{"compound": "an Al vacancy near the interface of Al2O3 on Al0.25Ga0.75N(0001)", "system": "4.1 Å into the Al0.25Ga0.75N from interface 2, the N face, (000-1), of Al0.25Ga0.75N against Al2O3, at a site bonded to 4 N", "method": "HISS", "remark": "one site in one model; shallow levels aren't counted; the defect moves or rebonds away from this site; a broken-symmetry spin state", "energetically favoured charge state with EF at the top of the Al0.25Ga0.75N valence band [e]": 4, "stable charge state for the Fermi level at the Al0.25Ga0.75N conduction band minimum [e]": -3}
{"compound": "amorphous In-Ga oxide (In:Ga = 1:5)", "system": "H atom (neighbours Ga at 1.53 Å (which has 3 O); nearest O at 2.33 and 2.76 Å) at interstitial H (charge -1; as H on metal; nearest metals Ga at 1.5 Å, Ga at 2.7 Å, Ga at 2.9 Å, In at 3.2 Å and Ga at 3.3 Å)", "method": "HSE06 on r2SCAN geometries", "remark": "such values missed their lab check, which had only other elements; a learned potential made the glass; usually not the lowest form at this charge; includes a lasting rearrangement of the glass", "quadrupolar coupling C_Q(²H) [MHz]": 0.079, "asymmetry ηQ of the quadrupole coupling tensor": 0.06}
{"compound": "InP(110) surface, no adsorbates or surface termination groups", "system": "reaction H2O → OH* + H* (dissociative adsorption), 1.47 nm² cell", "method": "rev-vdW-DF2//r2SCAN+rVV10", "remark": "r2SCAN+rVV10 missed its lab check on barriers", "transition-state energy relative to the adsorbed state [eV]": 1.27, "energy of the transition state above the separated reactants [eV]": 0.44, "reverse activation barrier with an intermediate as starting state [eV]": 0.14}
{"compound": "a-InGaZnO (In:Ga:Zn = 5:1:3)", "system": "Zn atom (bonded to 4 O; 3.87 Å from the defect) at an O vacancy holding two H (charge +2; as one H on metal and a hydroxyl; the missing O was bonded to 2 In, 1 Ga and 1 Zn; nearest metals In at 2.2 Å, Zn at 2.2 Å, In at 2.3 Å, Ga at 2.3 Å and In at 3.4 Å)", "method": "LAK on r2SCAN geometries", "remark": "such values missed their lab check; a learned potential made the glass", "C_Q(⁶⁷Zn) [MHz]": 28.2}
{"compound": "a free-standing (111) film of 5 cation layers cut from cubic (Fm-3m) HfO2", "system": "with 2 × (O replaced by NH) on each face per 44 Å² cell", "method": "one-shot HSE06 on r2SCAN+rVV10 orbitals and geometries", "remark": "not checked against measurements; the film left that phase as it relaxed, and what it became depends on the search; the bare film was held to its symmetry", "reaction energy relative to the bare film per O replaced by NH, with NH3 consumed and H2O released (negative if favorable) [eV]": 0.730}
{"compound": "a-As2Se3", "system": "reaction Se-Se + H2O → Se-OH + H-Se of one molecule with one Se-Se bond, mean over 3 typical bonds", "method": "rev-vdW-DF2 on r2SCAN+rVV10 geometries", "remark": "the same calculation in r2SCAN+rVV10 missed its lab check on reaction energies; a learned potential made the glass; many such bonds gave no path", "product-state energy with the free molecule plus empty glass as the zero of energy (negative = more stable) [eV]": 1.07}
{"compound": "InGaZnO4 (R3m) with La on 11.1% of the Zn sites (1.4×10²¹ cm⁻³)", "system": "crystal with Ga and Zn in separate layers, periodic array of neutral dopants, at the undoped r2SCAN lattice, no spin-orbit coupling", "method": "HSE06 on r2SCAN geometries", "remark": "not checked against measurements", "shift of the valence band maximum on doping, referenced to the host atomic cores [eV]": -0.172, "Bloch spectral weight of the VB edge [%]": 72, "La character of the VBM [%]": 0.3, "doping-induced conduction band edge shift (aligned at the host cores) [eV]": -0.110, "unfolded weight at the conduction band edge Ec [%]": 95, "fraction of the conduction band edge state on lanthanum [%]": 0.8}
{"compound": "interstitial In near the interface of amorphous HfO2 on amorphous InGaZn4O7", "system": "1.6 Å into the amorphous InGaZn4O7 from interface 1, bonded to 5 O at charge +3", "method": "HSE06", "remark": "one site in one model", "net spin moment of the cell at charge +3 [μB]": 0.00, "d_min of the In atom (bond to O, q = +3) [angstrom]": 2.058, "IAO charge of the In atom, charge state +3 [e]": 1.08}
{"compound": "amorphous SiO2 surface with an OH density of 4.1 nm⁻²", "system": "etch step (*O)2Si(OH)2 + HF(g) + NH3(g) → (*O)2SiF(OH) + H2O(g) + NH3(g) (HF replacing OH, with NH3 as the proton's relay), at a site where one Si atom starts bonded to O at 1.60, O at 1.63, O at 1.64, O at 1.64 Å, 1.45 nm² cell", "method": "rev-vdW-DF2//r2SCAN+rVV10", "remark": "r2SCAN+rVV10 missed its lab check on barriers; one patch of a glass that a learned potential made; one site of one small amorphous model; the surface is metastable, as it has a lower form", "ΔE‡ relative to the adsorbed state [eV]": 0.92, "ΔETS (relative to the separated reactants) [eV]": -0.89, "activation energy of the reverse reaction, measured from the adsorbed products [eV]": 0.11, "maximum energy climb along the path through desorption, from any state to a later one [eV]": 1.62}
{"compound": "SiI3N(CH3)2(ads) → SiI2N(CH3)2(ads) + I(ads) on HfSi(210) (Si termination, b < c < a setting)", "method": "harmonic transition-state theory on RPBE//rev-vdW-DF2", "remark": "an adsorbate has partly split; it probably has a faster way to split; further bonds break past the saddle", "log10 of the forward rate constant in s⁻¹ at 200 °C": 11.3, "log10 of the forward rate constant in s⁻¹ at 300 °C": 11.5, "log10 of the forward rate constant in s⁻¹ at 400 °C": 11.7}
{"compound": "bixbyite indium oxide", "system": "bismuth on the indium site, C2-symmetric In site, charge +2, no free-carrier scattering", "method": "HSE06 (partly with r2SCAN force constants) + T-matrix and Boltzmann transport", "remark": "the same calculation in r2SCAN missed its lab check on dopants that give free carriers; the defect's scattering is probably a little low", "critical defect concentration for a 10% drop in κL at room temperature [per cm³]": 1.2e+20}
{"compound": "InN (space group P6_3mc) doped with 4.5×10²⁰ cm⁻³ of S replacing 1.39% of the N atoms", "system": "periodic array of neutral dopants, at the undoped r2SCAN lattice, site symmetry 3m", "method": "r2SCAN", "remark": "not checked against measurements", "⟨dNN⟩ around S [angstrom]": 2.498, "min. NN distance of S [angstrom]": 2.491, "maximum nearest-neighbour distance of S [angstrom]": 2.518, "displacement of the S atom from its ideal lattice site [angstrom]": 0.03, "average first-nearest-neighbor (1NN) distance at the host site prior to substitution [angstrom]": 2.163}
{"compound": "polar orthorhombic (Pca21) Hf0.5Zr0.5O2 with Ca on 3.12% of the cation sites and W on 3.12% of the cation sites", "system": "stress-free, one quasi-random Hf15Zr15CaWO64 cell, single domain, axis 1 the long one and 3 along the polarization as counted from fluorite", "method": "HSE06", "remark": "not checked against measurements", "e33 piezoelectric coefficient [C m⁻²]": -1.52, "e31 piezoelectric coefficient [C m⁻²]": -2.60, "e32 piezoelectric coefficient [C m⁻²]": -1.74, "e15 piezoelectric coefficient [C m⁻²]": -0.41, "e24 piezoelectric coefficient [C m⁻²]": 0.56}
{"compound": "NO adsorbed on Ru(0001) precovered with 2.5 acac per nm²", "system": "1.59 nm² cell, acac: acetylacetonate", "method": "optB88-vdW//rev-vdW-DF2", "remark": "the same calculation in rev-vdW-DF2 missed its lab check on clean surfaces", "adsorption energy E_ads (negative = bound) [eV]": -2.79}
{"compound": "H/Si(100)-(2×1) at 1 ML, one H on every dimer atom, with 6.8 per nm² of the H exchanged for F", "system": "one impact of a neutral 25 eV Ar atom, incident along the normal, aimed at a point 0.1 Å from the highest Si atom, on a line that passes 0.59 Å from F 1.5 Å above the top and 0.10 Å from Si at the top, slab at 0 K, depths below the host's highest atom, negative above it", "method": "r2SCAN molecular dynamics", "remark": "one trajectory, not a mean", "kinetic energy (KE) of the substrate atoms at a simulation time of 1.2 fs [eV]": 0.00, "kinetic energy (KE) of the substrate atoms at a simulation time of 7.1 fs [eV]": 0.00, "kinetic energy (KE) of the substrate atoms at a simulation time of 13.1 fs [eV]": 0.06, "kinetic energy (KE) of the substrate atoms at a simulation time of 19.7 fs [eV]": 3.07, "kinetic energy (KE) of the substrate atoms at a simulation time of 21.3 fs [eV]": 5.28, "kinetic energy (KE) of the substrate atoms at a simulation time of 30.3 fs [eV]": 16.23}
{"compound": "zero-bias junction of w-Ga0.67Sc0.33N(0001) with C-terminated TaC(111) on both sides", "system": "8 cation planes thick, ordered alloy with zigzag chains of the rarer cation, rock-salt TaC strained to fit the film, abrupt single-domain model", "method": "LDA on r2SCAN+rVV10 geometries", "remark": "the same calculation in r2SCAN+rVV10 missed its lab check; includes any change in the interface's bonding", "ferroelectric modulation of the electron barrier height (polarisation away from minus towards the electrode) [eV]": -0.27}
{"compound": "gas-phase dissociative electron attachment e⁻ + PMe2(SiMe3) → PMe(SiMe3) + CH3⁻", "method": "B2GP-PLYP-D3(BJ)//ωB97X-D3(BJ)", "remark": "not checked against measurements", "0 K thermochemical limit for the reaction [eV]": 3.01}
{"compound": "wurtzite ZnO", "space_group": "P63mc", "system": "Ru on Zn's site", "method": "HSE06", "remark": "a charge may not be stable", "q_max (stable charge states) [e]": 3}
{"compound": "OH-terminated α-Al2O3(0001) with 15.3 bridging OH nm⁻²", "system": "band of the symmetric Al-O stretch of OH bonded to two Al (one mode per cell) at the reacting site after the step O-H* + (O)2HfCl2* → (O)3HfCl* + HCl (earlier: HfCl4 binds at O-H and loses Cl as HCl, then the grafted group loses Cl as HCl to another O-H), 1.4 nm² cell", "method": "rev-vdW-DF2", "remark": "such values missed their lab check in r2SCAN+rVV10; the product may have lower forms; less sure, as it couples to atoms that were held", "vibrational frequency in the harmonic approximation [cm^-1]": 633}
{"compound": "substitutional Co_Si at the coincidence-site interface of C54-structure TiSi2(001) with 3C-SiC(111) terminated by Si", "system": "one solute atom per 0.59 nm², matched at 3:7 surface cells, rotated by 10.7°, SiC strained by 1.6% and 1%, with a the shortest axis and c the longest", "method": "r2SCAN", "remark": "this method missed its lab check; an idealized interface, with no sites tried inside the SiC; includes a transfer of charge that parted faces wouldn't have", "Rice-Wang ΔW_sep per solute, solute retained on the cleaved SiC surface (< 0 embrittling) [eV]": 2.13, "areal change in work of separation caused by the solute (negative if embrittling), solute on the SiC fracture surface [J m⁻²]": 0.58}
{"compound": "interstitial carbon close to the interface of Al2O3 with the (0001) face of 4H-SiC", "system": "1.0 Å into the amorphous Al2O3 from interface 1, the Si face, (0001), of 4H-SiC against Al2O3, bonded to 1 O + 1 Si at charge +2, bonded to 1 Al + 1 H + 1 O + 1 Si at charge -2", "method": "r2SCAN", "remark": "one site in one model; includes a wider rearrangement of the stack; the defect moves or rebonds away from this site; not converged with the cell's size; the same calculation in HSE06 missed its lab check", "U_eff = E(q+1) + E(q−1) − 2E(q) at q = -1 [eV]": 0.50}
{"compound": "elementary step CH3CH* → CH3* + CH* on CoSi2(110) with mixed Co/Si termination", "method": "RPBE//rev-vdW-DF2", "transition-state energy relative to the adsorbed reactant [eV]": 1.99}
{"compound": "hexagonal gallium nitride", "system": "nitrogen–nitrogen complex (N(i)–N(i)), charge 0, C1 symmetry, local vibrational mode: the 2nd highest of 7 found about its light atoms, mainly a stretch of N-N", "method": "r2SCAN", "vibrational frequency in the harmonic approximation [cm^-1]": 1185, "harmonic LVM frequency (defect nitrogen pair as ¹⁵N¹⁵N instead of ¹⁴N¹⁴N) [cm^-1]": 1164, "vibrational frequency in the harmonic approximation with an N at 1.36 Å from the defect's N labeled as ¹⁵N rather than ¹⁴N [cm^-1]": 1169}
{"compound": "TaN(001)/amorphous Al2O3/TaN(001)", "system": "model's only O atom bonded to one Al and one Ta in the amorphous Al2O3 in a stack", "method": "PBEsol on r2SCAN geometries", "remark": "atoms' shifts narrowly missed their lab check; one small model of the interface; the stack has a lower, rebuilt form; the shift's zero is unsure by a few tenths of an eV", "initial-state O 1s binding-energy shift (relative to the mean line 3 to 5.5 Å from the metal in the amorphous Al2O3) [eV]": -0.72}